* a 6-atom Ir cluster on fluorinated α-Al2O3(0001), with 15.3 bridging F per nm², lowest heaped or upright form: r2SCAN+rVV10 shortest Ir-Ir distance in the cluster 2.30 Å, d_min to surface F 2.53 Å, cluster charge by Bader (QTAIM) partitioning 0.06 e, sum of the Hirshfeld spin moments of the cluster atoms 5.8 μ_B, cluster adhesion energy referenced to the unrelaxed gas-phase cluster in its supported shape (positive means bound) 0.62 eV